Simulation summary

Within PBEsol (partly with r2SCAN force constants) + T-matrix and Boltzmann transport, Mg_{In} in InN (-1 charge state, 1 × 10²⁰ defects per cm³, excluding scattering by free carriers, isotropic average) (remark: the same calculation in r2SCAN missed its lab check on dopants that give free carriers; the defect's scattering is probably a little low; the host's gap nearly or wholly closes in this functional) is found to have a lattice thermal conductivity at 300 K (with only the defect's force-constant change) of 93.3 W/(m K).
Within HSE06 (partly with r2SCAN force constants) + T-matrix and Boltzmann transport, Nb_{Zn} in ZnO (q = +3, w/o free-carrier scattering, directional avg.) (remark: the same calculation in r2SCAN missed its lab check on dopants that give free carriers; the defect's scattering is probably a little low; the change in the bonds probably reaches beyond the atoms calculated) is found to have a lattice thermal conductivity at 300 K (1e17 defects/cm³) of 54.0 W/(m K), a lattice thermal conductivity at 300 K (1e18 defects/cm³) of 53.1 W/(m K), a lattice thermal conductivity at 300 K (1e19 defects/cm³) of 46.5 W/(m K), a lattice thermal conductivity at 300 K (1e20 defects/cm³) of 27.7 W/(m K) and a lattice thermal conductivity at 300 K (1e21 defects/cm³) of 10.9 W/(m K).
Within PBEsol (partly with r2SCAN force constants) + T-matrix and Boltzmann transport, Li on Al's site in alpha-Al2O3 (R-3c) (charge -2, no free-carrier scattering, 1e20 defects/cm³, averaged over directions) (remark: the same calculation in r2SCAN missed its lab check on dopants that give free carriers) is found to have a lattice thermal conductivity at 300 K (with only the defect's mass change) of 35.4 W/(m K).
Li_{i} in GaN (q = +1, w/o free-carrier scattering, directional avg.) was studied in PBEsol (partly with r2SCAN force constants) + T-matrix and Boltzmann transport (remark: the same calculation in r2SCAN missed its lab check on dopants that give free carriers; the defect's scattering is probably a little low), where its lattice thermal conductivity at 300 K (1e17 defects/cm³) equals 224 W/(m K), its lattice thermal conductivity at 300 K (1e18 defects/cm³) equals 223 W/(m K), its lattice thermal conductivity at 300 K (1e19 defects/cm³) equals 208 W/(m K), its lattice thermal conductivity at 300 K (1e20 defects/cm³) equals 152 W/(m K) and its lattice thermal conductivity at 300 K (1e21 defects/cm³) equals 79.5 W/(m K).